{"formula": "GaN/amorphous BScO3 interface", "xc": "r2SCAN with hybrid band edges", "remark": "a learned potential made the glass; this method failed a lab check: barrier for electrons", "electron barrier [eV]": 3.04}
{"formula": "P63/mmc Ti2InN(0001) on R-3m KLaTe2(0001)", "xc": "r2SCAN+rVV10 with HSE06 band edges", "remark": "this method failed a lab check: a barrier's change between two metals on one substrate", "electron barrier [eV]": 2.02, "hole barrier [eV]": -0.0588}
{"formula": "Fd-3m TiW (111) [bcc (111)] on a P63/mmc BN (0001) substrate", "xc": "r2SCAN+rVV10 with HSE06 band edges", "remark": "this method failed a lab check: a barrier's change between two metals on one substrate", "electron barrier [eV]": 1.22, "hole barrier [eV]": 4.29}
{"formula": "Pm-3m SrMg (110) on a Fd-3m ZnGa2O4 (110) substrate", "xc": "r2SCAN+rVV10 with HSE06 band edges", "remark": "this method failed a lab check: a barrier's change between two metals on one substrate", "electron barrier [eV]": 0.0825, "hole barrier [eV]": 4.34}
{"formula": "P63/mmc Ti3AlC2(0001) on Pna21 ZnSiN2(010)", "xc": "r2SCAN+rVV10 with HSE06 band edges", "remark": "this method failed a lab check: a barrier's change between two metals on one substrate", "electron barrier [eV]": 1.79, "hole barrier [eV]": 3.09}
{"formula": "P4/mmm Ba2Nb5O9 (001) on a Fd-3m C (110) substrate, coincidence cell 3", "xc": "r2SCAN+rVV10 with HSE06 band edges", "remark": "this method failed a lab check: a barrier's change between two metals on one substrate", "electron barrier [eV]": 3.93, "hole barrier [eV]": 1.37}
{"formula": "Fm-3m Pt(100) on P42/mnm ZnF2(101), fit 4", "xc": "r2SCAN+rVV10 with HSE06 band edges", "remark": "this method failed a lab check: a barrier's change between two metals on one substrate", "electron barrier [eV]": 2.46, "hole barrier [eV]": 3.70}
{"formula": "P63/mmc Ru(10-11) on Pm-3m TlCl(110)", "xc": "r2SCAN+rVV10 with HSE06 band edges", "remark": "this method failed a lab check: a barrier's change between two metals on one substrate", "electron barrier [eV]": 0.501, "hole barrier [eV]": 1.76}
{"formula": "P63/mmc Sm (0001) on a P63mc GaN (10-10) substrate, coincidence cell 3", "xc": "r2SCAN+rVV10 with HSE06 band edges", "remark": "this method failed a lab check: a barrier's change between two metals on one substrate; 4f levels left out", "electron barrier [eV]": 0.661, "hole barrier [eV]": 2.54}
{"formula": "P63/mmc Tm (0001) on a P63mc GaN (0001)B substrate, coincidence cell 4", "xc": "r2SCAN+rVV10 with HSE06 band edges", "remark": "this method failed a lab check: a barrier's change between two metals on one substrate; 4f levels left out", "electron barrier [eV]": 0.877, "hole barrier [eV]": 2.32}
{"formula": "Fm-3m NdSe (100) on a F-43m SiGe (110) substrate", "xc": "r2SCAN+rVV10 with HSE06 band edges", "remark": "this method failed a lab check: a barrier's change between two metals on one substrate; 4f levels left out", "electron barrier [eV]": 1.03, "hole barrier [eV]": -0.0185}
{"formula": "Ru2Si on SiGe(110)", "xc": "r2SCAN with HSE06 band edges", "electron barrier [eV]": 0.855, "hole barrier [eV]": 0.179}
{"formula": "P63/mcm Zr5Ge3 (0001) on a Fm-3m ThO2 (111) substrate", "xc": "r2SCAN+rVV10 with HSE06 band edges", "remark": "this method failed a lab check: a barrier's change between two metals on one substrate", "electron barrier [eV]": 1.49, "hole barrier [eV]": 4.54}
{"formula": "HfSi on a GaP (100) substrate", "xc": "r2SCAN with HSE06 band edges", "remark": "this method failed a lab check: a barrier's change between two contacts on one III–V crystal; this method failed a lab check: a barrier's change between two nitrides or other such compounds on Si or Ge", "electron barrier [eV]": 1.15, "hole barrier [eV]": 1.09}
{"formula": "Fm-3m Ni(110) on P63mc AlN(11-20), fit 3", "xc": "r2SCAN+rVV10 with HSE06 band edges", "remark": "this method failed a lab check: a barrier's change between two metals on one substrate", "electron barrier [eV]": 3.12, "hole barrier [eV]": 2.53}
{"formula": "monolayer MoTe2 supported on Co (10-10)", "xc": "r2SCAN+rVV10 with HSE06 band edges", "remark": "this method failed a lab check: a barrier's change between two contacts, against spectra", "electron barrier [eV]": 0.587, "hole barrier [eV]": 0.789}
{"formula": "Pnma HfSi (210) on a P63mc AlN (11-20) substrate", "xc": "r2SCAN+rVV10 with HSE06 band edges", "remark": "this method failed a lab check: a barrier's change between two metals on one substrate", "electron barrier [eV]": 2.52, "hole barrier [eV]": 3.12}
{"formula": "Rh (001)/AlF3 (11−20) interface", "xc": "r2SCAN+rVV10 with HSE06 band edges", "electron barrier [eV]": 3.34}
{"formula": "P6422 TaSi2 (10-10) on a P63/mmc BN (0001) substrate, coincidence cell 2", "xc": "r2SCAN+rVV10 with HSE06 band edges", "remark": "this method failed a lab check: a barrier's change between two metals on one substrate", "electron barrier [eV]": 2.02, "hole barrier [eV]": 3.50}
{"formula": "monolayer WSe2 supported on TiN (110)", "xc": "r2SCAN+rVV10 with HSE06 band edges", "remark": "this method failed a lab check: a barrier's change between two contacts, against spectra", "electron barrier [eV]": 0.429, "hole barrier [eV]": 1.32}
{"formula": "I41md NbP (001) on a Fd-3m Si (100) substrate, coincidence cell 3", "xc": "r2SCAN+rVV10 with HSE06 band edges", "remark": "this method failed a lab check: a barrier's change between two metals on one substrate", "electron barrier [eV]": 0.563, "hole barrier [eV]": 0.552}
{"formula": "Ir (001)/Y2O3 (110) interface", "xc": "r2SCAN+rVV10 with HSE06 band edges", "electron barrier [eV]": 2.57}
{"formula": "P63/mmc Ti2InN (0001) on a Fm-3m Rb2O (111) substrate", "xc": "r2SCAN+rVV10 with HSE06 band edges", "remark": "this method failed a lab check: a barrier's change between two metals on one substrate", "electron barrier [eV]": 2.01, "hole barrier [eV]": 0.736}
{"formula": "P4/mbm V3B2 (110) on an Ia-3 In2O3 (110) substrate", "xc": "r2SCAN+rVV10 with HSE06 band edges", "remark": "this method failed a lab check: a barrier's change between two metals on one substrate", "electron barrier [eV]": -0.544, "hole barrier [eV]": 3.15}
{"formula": "Nb (110)/corundum-type Al2O3 (01−12) interface", "xc": "r2SCAN+rVV10 with HSE06 band edges", "electron barrier [eV]": 3.57}
{"formula": "Fm-3m Pt (111) on a P63mc MgTe (11-20) substrate", "xc": "r2SCAN+rVV10 with HSE06 band edges", "remark": "this method failed a lab check: a barrier's change between two metals on one substrate", "electron barrier [eV]": 1.35, "hole barrier [eV]": 1.77}
{"formula": "TaN on an InAs (110) substrate", "xc": "r2SCAN with HSE06 band edges", "remark": "this method failed a lab check: a barrier's change between two contacts on one III–V crystal; this method failed a lab check: a barrier's change between two nitrides or other such compounds on Si or Ge", "electron barrier [eV]": -0.382, "hole barrier [eV]": 0.631}
{"formula": "Pm-3m TbHg (110) on a P63mc ZnO (11-20) substrate", "xc": "r2SCAN+rVV10 with HSE06 band edges", "remark": "this method failed a lab check: a barrier's change between two metals on one substrate; 4f levels left out", "electron barrier [eV]": -0.0700, "hole barrier [eV]": 2.59}
{"formula": "TaSi2 on a CdSe (10-10) substrate", "xc": "r2SCAN with HSE06 band edges", "remark": "this method failed a lab check: a barrier's change between two contacts on one III–V crystal; this method failed a lab check: a barrier's change between two nitrides or other such compounds on Si or Ge", "electron barrier [eV]": 0.0208, "hole barrier [eV]": 1.39}
{"formula": "Fm-3m Au (100) on a C2/c Y2GeO5 (10-1) substrate", "xc": "r2SCAN+rVV10 with HSE06 band edges", "remark": "this method failed a lab check: a barrier's change between two metals on one substrate", "electron barrier [eV]": 2.67, "hole barrier [eV]": 3.19}
{"formula": "P-3m1 ZrTe2 (0001) on a P-3m1 SnS2 (0001) substrate", "xc": "r2SCAN+rVV10 with HSE06 band edges", "remark": "this method failed a lab check: a barrier's change between two metals on one substrate", "electron barrier [eV]": 0.303, "hole barrier [eV]": 1.98}
{"formula": "W (110)/LiTaO3 (11−20) interface", "xc": "r2SCAN+rVV10 with HSE06 band edges", "electron barrier [eV]": 1.27}